Computed values

At the EV93 level, the (110) surface of CaPtAs (space group Pmc21) (3.9 Å film) shows an ionization potential (IP) of 2.40 eV.
According to HISS, the (010) surface of YSbS3 (space group P21/m) (8.1 Å film) has an ionization potential (IP) of 6.28 eV.
At the HSE12s level, an isolated sheet of NbSe2IBr (space group P-1) (1 layer) shows an ionization potential (IP) of 5.84 eV.
At the DFT-PBEsol level, the (11-20) surface of SrAuP (space group P-6m2) (8.5 Å film) shows an ionization potential (IP) of 3.44 eV.
At the HSE12 level, a neutral O vacancy (site 2 of 3) in a sheet of As2O3 (20-atom cell) shows an ionization potential (IP) of 6.02 eV.
According to HISS, the (11-20) surface of RbKCd2As2 (space group P-3m1) (11.3 Å film) has an ionization potential (IP) of 4.39 eV.
According to mTASK, the (110) surface of CeSiO4 (space group I41/amd) (9.9 Å film) has an ionization potential (IP) of 7.47 eV.
At the DFT-r2SCAN level, the (110) surface of ordered Cd0.5Hg0.5Te (space group I-42d) (9.2 Å film) shows an ionization potential (IP) of 5.33 eV.
At the HISS+SOC level, the (110) surface of TlPbBr3 (space group Cmcm) (12.4 Å film) shows an ionization potential (IP) of 7.06 eV.
According to DFT-r2SCAN, the (100) surface of ordered PbSe0.5Te0.5 (space group Pmn21) (4.5 Å film) has an ionization potential (IP) of 4.93 eV.
At the WC level, the (010) surface of CsAuClF2 (space group C2/m) (9.8 Å film) shows an ionization potential (IP) of 6.15 eV.
According to DFT-HSE06, the (11-20) surface of SrPtPdO6 (space group P312) (5.2 Å film) (remark: doubtful: this k-mesh is coarse for a metal) has an ionization potential (IP) of 7.35 eV.
At the v2-sregTM level, the (100) surface of Sr2Sb2Te (space group I4/mmm) (8.6 Å film) shows an ionization potential (IP) of 4.37 eV.
According to mBEEF, an isolated sheet of ordered In0.5Ga0.5S (space group Cm) (1 layer) (remark: doubtful) has an ionization potential (IP) of 6.02 eV.
At the DFT (LDA) level, a (001) film of Ba2CoN2 (about 13 Å thick (on the ordered crystal's own axes), with C for the outermost N) shows an ionization potential (IP) of 2.59 eV.
At the HISS+SOC level, the (110) surface of RuOsTe4 (space group P2/m) (12.8 Å film) shows an ionization potential (IP) of 5.19 eV.
At the vdW-DF3-opt1 level, the (100) surface of Cs2SnBr4I2 (space group I4/mmm) (11.9 Å film) shows an ionization potential (IP) of 6.37 eV.
According to HSE06+D3, an isolated sheet of MgTe (space group R-3m) (2 layers) has an ionization potential (IP) of 6.29 eV.
At the HISS level, the (10-11) surface of Eu2O2S (space group P-3m1) (5.9 Å film) shows an ionization potential (IP) of 2.38 eV.
According to DFT-PBEsol, the (0001) surface of ordered Sn0.5Ge0.5 (space group P63/mmc) (7.1 Å film, hydrogen-capped) has an ionization potential (IP) of 4.57 eV.
At the DFT (LDA) level, a sheet of TlGeF2Br (space group P21/m) (3 layers) shows an ionization potential (IP) of 6.04 eV.
At the DFT-HSE06 level, the (010) surface of Cu2CdIn2Se5 (space group Cm) (4.1 Å film) shows an ionization potential (IP) of 5.51 eV.
According to DFT-r2SCAN, the (100) surface of BaMgY2O5 (space group Immm) (7.5 Å film) has an ionization potential (IP) of 4.19 eV.
According to optB86b-vdW, an isolated sheet of GeBi2S4 (space group R-3m) (2 layers) has an ionization potential (IP) of 6.12 eV.
According to r²SCAN+rVV10, the (100) surface of ordered AgTe0.5S0.5 (space group Cmc21) (11.1 Å film) has an ionization potential (IP) of 5.02 eV.
At the DFT-r2SCAN level, an isolated sheet of Hf3Zr2S9Te shows an ionization potential (IP) of 5.53 eV.
According to DFT-HSE06, the (100) surface of CdSn4Te5 (space group I4/m) (9.8 Å film) has an ionization potential (IP) of 4.28 eV.
At the HSEsol level, the (001) surface of KHSe3 (space group P-1) (6.3 Å film) shows an ionization potential (IP) of 5.67 eV.
At the AM05 level, the (001) surface of scheelite-type RbReO4 (9.7 Å film) shows an ionization potential (IP) of 7.33 eV.
At the BEEF-vdW level, a (11-20) film of BaNiF6 (about 11 Å thick) shows an ionization potential (IP) of 8.88 eV.
According to vdW-DF2, the (001) surface of Mg2GeO4 (space group Fddd) (13.5 Å film) has an ionization potential (IP) of 7.16 eV.
According to DFT-HSE06, the (110) surface of Ba2AuSb (space group Fm-3m) (5.7 Å film) has an ionization potential (IP) of 3.03 eV.